First-principles data

Cd2SnSe3S (#8) (under uniaxial strain of +2.4% in the [001] direction) was studied in DFT (r2SCAN), where its hole mass (harmonic mean over directions) equals 0.430 m_e, its energy relative to the unstrained cell equals 1.859 meV/atom and its uniaxial stress, positive in tension equals 0.929 GPa.
Within PET-OMat-S (machine-learned potential), Ni4CuAgIn6 (P2/m) is found to have a bulk modulus of 90 GPa.
Within rev-vdW-DF2, Hf3S2Se2Te2 (#156) (+3.6% [1-100]/[0001] shear strain) is found to have a density of states within about 0.2 eV of the Fermi level of 0.242 states/eV per atom, an energy relative to the unstrained cell of 1.049 meV/atom and a shear stress of 0.344 GPa.
Within DFT-PBEsol, Ba4AsI5 (#71) is found to have a bulk modulus of 17 GPa.